First-principles data

## FeCoNi₅ (R3m)
GGA-PBEsol results
density of states within about 0.2 eV of the Fermi level: 1.139 states/eV per atom
spin polarisation near the Fermi level: -66.27 %
largest spin moment on one atom: 2.349 μB